{"formula": "a free-standing (10-10) film of 6 cation layers cut from wurtzite (P63mc) GaN", "case": "2×1 cell, with 3 H2O taken up on each face per 33 Å² cell", "xc": "PBEsol on r2SCAN+rVV10 geometries", "remark": "not checked against measurements", "ΔE vs. bulk WZ (P63mc) + free H2O at 0 K [meV per cation]": -148.4}
{"formula": "free-standing wurtzite (P6_3mc) AlN(10-10) slab with 6 cation layers", "case": "2×1 in-plane cell, uptake of 3 H2O per face per 31 Å²", "xc": "r2SCAN+rVV10", "remark": "not checked against measurements", "ΔE vs. bulk WZ (P63mc) + free H2O at 0 K [meV per cation]": -273.5}
{"formula": "free-standing wurtzite (P6_3mc) ZnO(10-10) slab with 6 cation layers", "case": "2×1 in-plane cell, uptake of 5 H2O per face per 34 Å²", "xc": "LDA on r2SCAN+rVV10 geometries", "remark": "not checked against measurements", "ΔE vs. bulk WZ (P63mc) + free H2O at 0 K [meV per cation]": -347.6}